formula; space group; case; method; remark; result
hexagonal tantalum nitride; P-62m; interstitial sulfur atom, most stable site, S takes a site of N and pushes that atom out, S next to 5 Ta and 6 N, host N displaced off the lattice sites; r²SCAN; -; "QTAIM atomic charge q(S) -1.18 e; V_Bader(S) 14.3 Å³"
uncovered (100) face of copper; -; "S atom (in F3S, which has no bond to the surface; bonded to 3 F) of reacted SF6 (split into F3S (with no bond to the surface) and 3 × F (on Cu)), coverage 0.99 per nm²"; r2SCAN on r2SCAN+rVV10 geometries; other products may be lower; Bader atomic charge q(S) in the electronic ground state 2.62 e
2H-tungsten disulfide; -; sulfur–tungsten divacancy, 2H polytype, at the measured lattice, charge -2; r²SCAN; the ground state's spin is unsure; "Bader charge of one S atom 3.9 Å from the defect center -0.67 e; average net Bader charge of 2 sulfur atoms at a distance of 4.0 Å from the defect centre -0.72 e; average net Bader charge of 2 tungsten atoms at a distance of 4.0 Å from the defect centre 1.47 e"
sphalerite (zinc sulfide); -; silver at the zinc position adjacent to chlorine at the sulfur position, charge 0; r²SCAN; -; "average net Bader charge of 3 sulfur atoms at a distance of 3.1 Å from the defect centre -0.90 e; average net Bader charge of 3 zinc atoms at a distance of 3.2 Å from the defect centre 0.97 e; average net Bader charge of 2 sulfur atoms at a distance of 4.0 Å from the defect centre -0.94 e; average net Bader charge of 3 zinc atoms at a distance of 4.8 Å from the defect centre 0.94 e; average net Bader charge of 3 sulfur atoms at a distance of 4.9 Å from the defect centre -0.94 e"